{"formula": "alpha-Al2O3", "sg": "R-3c, no. 167", "case": "La incorporated on the Al sublattice (La_Al), net spin 2 μB at charge +2 and 1 μB at charge +1", "xc": "HSE06 + one-dimensional multiphonon theory", "remark": "the carrier moves to other atoms on the way, and a lower barrier may exist; the carrier changes its orbital on the way; such values missed their lab check badly, and real capture can be far faster", "hole-capture cross section of the +1 charge state at 300 K, direct multiphonon process [cm²]": 8.8e-20, "hole-capture cross section of the +1 charge state at 150 K, direct multiphonon process [cm²]": 5e-21, "hole-capture cross section of the +1 charge state at 450 K, direct multiphonon process [cm²]": 4.9e-19, "hole capture coefficient C_p at 300 K by direct multiphonon capture, initial charge state +1 [cm³/s]": 7e-13, "local Arrhenius activation energy of the cross-section for capturing a hole at charge +1, near 300 K [eV]": 0.11}